crystal  symmetry  system  functional  result
Pd<sub>3</sub>PtP  C2/m, No. 12  (001) biaxial strain, ε = +1%  HSE06  N(E) within ~0.2 eV of E<sub>F</sub> 0.279 states/eV per atom
Ti2InN  R-3m  -  N12  mean atomic volume 14.2 Å3/atom
KGaTe2  I-42d  on the lattice of AgGaTe2  HSE06  computed band gap E<sub>g</sub> 2.84 eV
PtBaK<sub>2</sub>O<sub>4</sub>  I-4m2, No. 119  -  PBEsol  formation enthalpy -1.51 eV atom⁻¹